{"formula": "Na₂BaSiSe₄", "sg": "I4̄2m", "xc": "PET-OMAD-S+D3(BJ) (machine-learned potential)", "lowest optical phonon at the zone centre (negative if imaginary) [cm⁻¹]": 46.38}
{"formula": "CdO", "sg": "Fm3̄m", "case": "keeping the CaO lattice", "xc": "LDA", "density of states within about 0.2 eV of the Fermi level [states/eV per atom]": 0.256, "mean Fermi velocity [10⁵ m/s]": 2.376}
{"formula": "Mn₅Sn", "sg": "Cmmm", "xc": "PBEsol", "density [g/cm³]": 8.886, "mean distance to the nearest neighbour [Å]": 2.426, "lattice constant a [Å]": 3.813, "lattice constant b [Å]": 10.14, "lattice constant c [Å]": 3.803, "mean distance from the Sn site to its 12 nearest neighbours [Å]": 2.686}
{"formula": "tetrataenite (NiFe)", "case": "sheared by +1.2% between the [001] and [100] axes", "xc": "HSE06", "remark": "doubtful: it relaxed to a cell whose proportions differ from the given one's by over 8%", "calculated band gap [eV]": 0.00}
{"formula": "wurtzite-kesterite Ag₂ZnSnS₄", "case": "under biaxial strain of -0.75% in the (001) plane", "xc": "PET-MAD-S 1.6 (machine-learned potential)", "volume [Å³ per atom]": 23.0}
{"formula": "Cd₃Zn₃S₂Se₄", "sg": "P3m1", "xc": "PET-OMat-S (machine-learned potential)", "remark": "without LO-TO splitting", "top optical phonon [cm⁻¹]": 299}
{"formula": "B19 TiAu", "case": "under biaxial strain of +0.5% in the (001) plane", "xc": "PBEsol", "net moment [μB per atom]": 0.26}
{"formula": "Be2C3", "sg": "Pnnm", "case": "+1.2% uniaxial strain along [010]", "xc": "r2SCAN", "lattice constant a [Å]": 4.740, "lattice constant b [Å]": 5.543, "lattice constant c [Å]": 3.139, "density [g/cm³]": 2.177, "mean distance to the nearest neighbour [Å]": 1.510, "shortest distance from Be to its first shell of neighbours [Å]": 1.815}